Calculated properties

Formula; Symmetry; Method; Result; measured
V₂Ni₃O₈(110) slab; Cmce; r2SCAN; VBM depth below vacuum 7.19 eV; -
PtCdMgO₄; P1; HSEsol; computed electronic band gap 2.67 eV; -
cinnabar-type HgTe; -; r2SCAN+rVV10; "density 8.84 g/cm³; formation energy with respect to competing phases 9 meV atom⁻¹; E_coh per atom 1.78 eV per atom"; "HgTe (F-43m): cohesive energy 71.7 kcal/mol; HgTe (coloradoite, F-43m): density 8.07 g/cm³ (natural mineral)"
MoSi₂N₄; R3m; r2SCAN+rVV10; compression modulus 132 GPa; -
Cu₃La; R3̄m; r2SCAN+rVV10; compression modulus 96 GPa; -
Ti₈C₇(100) slab; P4₃32; r2SCAN; surface energy γ 1.96 J m⁻²; -
HfSiTe; I4/mmm; r2SCAN+D4; formation energy per atom -0.73 eV per atom; -
Mn₃CdSi₂O₈; Pmn2₁; r2SCAN+U; "density 4.54 g/cm³; formation energy with respect to competing phases 0 meV atom⁻¹"; -